[LAK] Fe₂MnCoPd₂Ni₂ (Pmmm), (1+1) SL: calculated bandgap energy = 0.0 eV
[PBE] ordered PdGe₀.₅Si₀.₅ (Pmc2₁): theoretical density = 8.231 g/cm3, average nearest-neighbor distance ⟨dNN⟩ = 2.480 Å, cell length a = 3.544 Å, lattice constant b = 6.255 Å, cell length c = 5.706 Å, average bond length from Pd to its 10 closest atoms = 2.723 Å
[PBE+D3(BJ)] WSSe, free-standing 2D crystal (remark: doubtful): conduction band minimum below the vacuum level = 4.0 eV
[PBEsol] MoNiCuAl (Pmmm) (remark: doubtful: the average over energy may be far from the value at the Fermi level itself, and can even change the other way): electronic DOS in a window of about ±0.4 eV centered on the Fermi energy = 0.959 states/eV per atom
[PBE] ordered CdS₀.₅Se₀.₅ (P-4m2): cell length a = 4.289 Å, cell length c = 6.067 Å, theoretical density = 4.997 g/cm3, average nearest-neighbor distance ⟨dNN⟩ = 2.606 Å, average bond length from Cd to its 4 closest atoms = 2.627 Å
[PET-OMat-S (machine-learned potential)] ScInGaN₃ (Cm): ΔHf = -0.7 eV per atom
[PBE] MgInH3 (Pm-3m): theoretical density = 3.733 g/cm3, average nearest-neighbor distance ⟨dNN⟩ = 2.157 Å, cell length a = 3.984 Å, average bond length from In to its 12 closest atoms = 2.817 Å
[PBE] ZrScRu₆C₂ (P4/mmm), (2+2) SL: mean atomic volume = 14 Å³/atom
[PBEsol] ordered Cs₀.₅Rb₀.₅O (Pmmn), (3+3) SL: theoretical density = 4.421 g/cm3, average nearest-neighbor distance ⟨dNN⟩ = 2.177 Å, cell length a = 4.229 Å, lattice constant b = 6.158 Å, cell length c = 21.67 Å, average bond length from Rb to its 6 closest atoms = 2.842 Å
[PBE] InAlGaN₃ (Pmm2), (1+1) SL (remark: doubtful): static k value = 11
[PBE] RuCoNi (P3m1): mean atomic volume = 12 Å³/atom
[r²SCAN] TaTiNb₂Re₄ (P2₁/m), (2+2) SL: electronic DOS in a window of about ±0.4 eV centered on the Fermi energy = 0.522 states/eV per atom
[SevenNet-0 (machine-learned potential)] Fe2CuPtNi4 (P2/m), 1 + 1 superlattice: mean atomic volume = 12 Å³/atom
[PBEsol] Ni₂AgCuSn₄ (P2/m): mean atomic volume = 18 Å³/atom
[PW91] NiCuAl (P3m1): ΔHf = -0.1 eV per atom
[r²SCAN] Li (Fm-3m): electronic DOS in a window of about ±0.4 eV centered on the Fermi energy = 0.441 states/eV per atom